Calculated properties

formula, symmetry, system, method, result
SrMgPd5P2, "P4/mmm, No. 123", -, DFT (r2SCAN), "near-Fermi-level density of states (DOS, window half-width ≈ 0.4 eV) 0.313 states/eV per atom"
AuCu3, "I4/mmm, No. 139", "(100) surface plane, 5.6 Å thick film", DFT-PBEsol, work function φ 4.86 eV
Ti2Pd2InBi, "I-42d, No. 122", -, SevenNet-0+D3(BJ) (machine-learned potential), K_0 120 GPa
LaY2Al9, "C2/m, No. 12", "neutral antisite Y on the Al sublattice (site 1 of 3), 36-atom simulation cell, with respect to the elemental phases", DFT-PBEsol, defect formation energy 1.72 eV